compound, system, method, remark, "ΔE_seg from the slab center, negative if favorable [eV per Sm]"
Pca2_1 ZrO2 (100) slab in vacuum (6 cation layers), "polar axis c, 1×2 cell, bare, doped with 2 Sm for Zr and 1 O vacancy per 51 Å² cell, dopants in the second cation layer", r2SCAN+rVV10, this method missed its lab check; the doped film is only metastable with the dopants in the middle; includes a rearrangement of a face with the dopants in the middle, -0.169